Computed values

compound  symmetry  case  functional  frequency below which heat is carried (50%) [cm-1]  frequency below which heat is carried (90%) [cm-1]
Mn3Pt  P-4m2, No. 115  temp. 300 K  r2SCAN  76  194
Mg3N2  Ia-3  at 600 K  r2SCAN  89  215
MnTa2S6  C2/m  at 300 K  r²SCAN+rVV10  51  114
columbite calcium metaniobate  -  temp. 600 K  r2SCAN  70  304
Mn4RhS8  C2/m  at 300 K  r2SCAN  63  118
Tl2Cu2NpS4  C2/m, No. 12  temp. 300 K  r2SCAN  31  218
Sr2YCu2AlO7  Ima2, No. 46  temp. 600 K  r2SCAN  75  529
LaAuOS  Cmme  at 300 K  r2SCAN  54  299